Simulation summary

1. TiNb3S6Se2 in R-3m: WC density of states within about 0.4 eV of the Fermi energy 0.511 states/eV per atom
2. Cr5B3 in I4/mcm, +1.5% (001) biaxial strain, out-of-plane dimension fixed: HISS density of states within about 0.4 eV of the Fermi energy 0.436 states/eV per atom, ΔE vs. the undeformed cell 9.513 meV/atom, direction-averaged in-plane stress σip (positive for tension) 11.32 GPa
3. GeSi8C3 in P3m1: PBEsol density of states within about 0.4 eV of the Fermi energy 0.229 states/eV per atom
4. ordered Ba0.5Ca0.5Pb2 in Pnma, biaxially strained by +1.5% in the (010) plane: HSE06 density of states within about 0.4 eV of the Fermi energy 0.423 states/eV per atom, ΔE vs. the undeformed cell 2.932 meV/atom, direction-averaged in-plane stress σip (positive for tension) 0.821 GPa
5. CuRu2Ti3 in I4/mmm, I4/mmm ordering, 67% unlike pairs: MVS density of states within about 0.4 eV of the Fermi energy 0.663 states/eV per atom
6. Ga5Ir2 in C2/c, -2% uniaxial strain parallel to [010]: HSE06 density of states within about 0.4 eV of the Fermi energy 0.134 states/eV per atom, ΔE vs. the undeformed cell 4.077 meV/atom, uniaxial normal stress (compression negative) -4.051 GPa
7. Co2CuFeLa4Ge8 in Cm, under 7.5 GPa pressure: HSEsol+SOC density of states within about 0.4 eV of the Fermi energy 0.306 states/eV per atom
8. Sn3WS2Se6 in P3m1: rev-vdW-DF2 density of states within about 0.4 eV of the Fermi energy 0.269 states/eV per atom
9. NiZn2Cu3Na3O6 in P31m: PBEsol density of states within about 0.4 eV of the Fermi energy 0.460 states/eV per atom, degree of spin polarisation around EF -45.38 %, largest single-site spin moment (m_max) 1.194 Bohr magnetons
10. Ba3Cu6SiGe2 in C2/m, C2/m order with 67% unlike pairs: HSE06 density of states within about 0.4 eV of the Fermi energy 0.325 states/eV per atom
11. Sn2CuO3 in P4mm, -1.5% uniaxial strain parallel to [110]: OFR2 density of states within about 0.4 eV of the Fermi energy 0.247 states/eV per atom
12. Y6Ir3CoNi2Zn3 in Imm2: PBEsol density of states within about 0.4 eV of the Fermi energy 0.663 states/eV per atom
13. In2Co in Fddd, under 7.5 GPa pressure: r²SCAN density of states within about 0.4 eV of the Fermi energy 0.819 states/eV per atom
14. SnMnGe in I4mm, parallel (FM) spin order: PBEsol density of states within about 0.4 eV of the Fermi energy 0.578 states/eV per atom, degree of spin polarisation around EF -6.79 %, largest single-site spin moment (m_max) 2.507 Bohr magnetons
15. TaTi3C3 in Cmcm, biaxially strained by +0.8% in the (010) plane: r²SCAN density of states within about 0.4 eV of the Fermi energy 0.353 states/eV per atom, ΔE vs. the undeformed cell 2.288 meV/atom, direction-averaged in-plane stress σip (positive for tension) 3.796 GPa
16. TaNb2MoCo8 in P3m1: HISS (remark: doubtful: the cell isn't fully relaxed) density of states within about 0.4 eV of the Fermi energy 0.405 states/eV per atom, degree of spin polarisation around EF -0.10 %, largest single-site spin moment (m_max) 2.179 Bohr magnetons